Calculated properties

- α-GaCuO2, under uniaxial strain of +0.8% in the [0001] direction: DFT-LDA static dielectric constant 10
- 3R delafossite CuYO2, under uniaxial strain of -1% in the [11-20] direction: GGA-PBEsol static dielectric constant 11
- BeCd5S4Se2 [Pmm2]: r²SCAN static dielectric constant 10
- Sr3NF3 [P21/m]: GGA-PBEsol static dielectric constant 13
- YCsS2O8 [P-3m1]: r2SCAN+D3(BJ)-ATM static dielectric constant 6
- ZnNaAsO4 [I-4]: r²SCAN static dielectric constant 7
- Li2IBr [I-42d]: GGA-PBEsol static dielectric constant 5
- ordered LiGaSe1.5Te0.5 [C2], +1% isotropic strain within the (010) plane: r²SCAN static dielectric constant 9
- potassium thallium vanadium selenide K2TlVSe4 [I-42m]: GGA-PBEsol (remark: doubtful) static dielectric constant 15
- ordered Cs0.5Rb0.5BrF [I4mm], at p = 4 GPa: GGA-PBEsol static dielectric constant 7
- barium lanthanum yttrium oxide Ba3La2Y2O9 [R3]: r²SCAN static dielectric constant 25
- ordered Mg0.5Zn0.5S0.5Se0.5 [P-4m2], +2% isotropic strain within the (001) plane: GGA-PBEsol static dielectric constant 9
- Sc2SiGeO7 [Cm], -1.5% isotropic strain within the (001) plane: GGA-PBEsol static dielectric constant 11
- ordered Mg0.25Cd0.75Te [Amm2]: r²SCAN static dielectric constant 10
- Mg6SSe5 [C2/m]: GGA-PBEsol static dielectric constant 17
- MgBeSi2P4 [I-4]: GGA-PBEsol (remark: doubtful) static dielectric constant 11
- ordered AgAlSe0.5S1.5 [C2]: GGA-PBEsol static dielectric constant 9
- cesium indium telluride CsInTe [P3m1]: r²SCAN static dielectric constant 10
- In2Al3N5 [R3m]: r2SCAN+D3(BJ) static dielectric constant 10
- ordered Na0.75Li0.25HS [P1]: r²SCAN static dielectric constant 5
- K2YO6I [Fm-3m]: GGA-PBEsol static dielectric constant 13
- potassium yttrium sulfide KYS2 [P-3m1], using the KBiS2 cell parameters: r²SCAN static dielectric constant 12
- AgGaSe2O8 [C2/m]: r2SCAN+D4 static dielectric constant 9
- potassium lithium thorium oxide K2Li2ThO4 [C2/m], -2.25% biaxial strain in (001), no Poisson relaxation: GGA-PBEsol static dielectric constant 10
- magnesium zinc selenide MgZn5Se6 [P3m1]: r²SCAN static dielectric constant 9
- ZrGeO4 [Cmmm]: GGA-PBEsol static dielectric constant 24
- strontium tantalum fluoride SrTaF7 [P21/m]: r²SCAN static dielectric constant 8
- Cs2GeCl6 [Fm-3m]: GGA-PBEsol static dielectric constant 6
- barium aluminum oxide BaAl2O4 [Ama2], +2% isotropic strain within the (001) plane: GGA-PBEsol static dielectric constant 14
- ordered In0.25Al0.75P0.75As0.25 [Pmm2], at p = 1.5 GPa: r²SCAN static dielectric constant 10
- cesium sodium gallium bromide Cs2NaGaBr6 [Fm-3m]: GGA-PBEsol static dielectric constant 9
- Hf3SiO8 [Immm]: GGA-PBEsol (remark: doubtful: two programs disagree under PBEsol) static dielectric constant 38